Calculated properties

| compound | symmetry | system | theory | result |
|---|---|---|---|---|
| tetragonal ScTiAuGa | P4mm | at the lattice parameters of ScTiIrGa | DFT (r2SCAN) | mean nearest-neighbour (NN) spacing 2.768 Å; average distance from the Au site to its 12 nearest neighbors 2.887 Å |
| monoclinic YCO | C2/m | at the lattice parameters of LaCO | hybrid DFT (HSE06) | mean nearest-neighbour (NN) spacing 1.908 Å; average distance from the Y site to its 4 nearest neighbors 2.356 Å |
| trigonal Ta2TiSi3C6 | P3m1 | [0001]–[11-20] shear strain: +1.2% | DFT (r2SCAN) | mean nearest-neighbour (NN) spacing 1.955 Å; minimum first-shell distance around Si 1.920 Å; maximum first-shell bond length around silicon 1.949 Å |
| tetragonal K3OCl | P4/mbm | at the lattice parameters of K3OBr | hybrid DFT (HSE06) | mean nearest-neighbour (NN) spacing 2.782 Å; average distance from the Cl site to its 12 nearest neighbors 3.708 Å |
| trigonal BeZn2Se3 | P3m1 | at the lattice parameters of BeZn2S3 | DFT (r2SCAN) | mean nearest-neighbour (NN) spacing 2.226 Å; average distance from the Se site to its 4 nearest neighbors 2.267 Å |
| cubic Au3NbTe4 | P-43m | under biaxial strain of -3% in the (110) plane, other dimensions fixed | DFT (r2SCAN) | mean nearest-neighbour (NN) spacing 2.692 Å; minimum first-shell distance around Nb 2.734 Å; maximum first-shell bond length around niobium 2.734 Å |
| tetragonal Rb2AuF5 | P4/mmm | at the lattice parameters of Rb2CuF5 | DFT (r2SCAN) | mean nearest-neighbour (NN) spacing 2.265 Å; average distance from the Au site to its 6 nearest neighbors 2.049 Å |
| rhombohedral Ca2GeI6 | R-3m | at the lattice parameters of Sr2GeI6 | r2SCAN+D3(BJ) | mean nearest-neighbour (NN) spacing 3.133 Å; average distance from the Ca site to its 6 nearest neighbors 3.156 Å |